| Crystal | Space group | Case | Method | Remark | Result |
|---|---|---|---|---|---|
| Hg2SSe | P3m1 | +2.4% biaxial strain in the (0001) plane, other dimensions held | MACE-MPA-0 (machine-learned potential) | without LO-TO splitting | maximum zone-center phonon frequency (no LO-TO splitting) 209 1/cm |
| In₂GaP₃ | #156 | - | GFN1-xTB (tight binding) | - | atomic volume 25 Å^3/atom |
| TiWO₅ | #26 | - | rev-vdW-DF2 | - | lattice parameter a 3.390 Å; b-axis lattice constant 11.64 Å; cell length c 5.347 Å; theoretical density 4.904 g cm⁻³; mean nearest-neighbour (NN) spacing 1.804 Å |
| AuCuSn₈ | #21 | uniaxially strained by +1% along [100] | optB88-vdW | - | ΔE vs. the undeformed cell 0.490 meV per atom; longitudinal stress in uniaxial tension (+) or compression (−) 0.492 GPa |